NbLuSe4 (C2/c, monoclinic) | PBEsol | E_f -1.04 eV per atom
SnNbSc (P4/nmm, tetragonal) | MACE-MPA-0 (machine-learned potential) (remark: without LO-TO splitting) | highest-frequency Γ mode without LO–TO splitting 209 cm-1
Hg2CdS3 (Cc, monoclinic) | r2SCAN | theoretical band gap 0.35 eV
CuSn (Cmcm, orthorhombic) | vdW-DF-cx | N(E) within ~0.2 eV of EF 0.370 states/eV per atom | ⟨vF⟩ 10.12 10⁵ m/s | energy difference ΔE with respect to the P63/mmc phase 45.72 meV/atom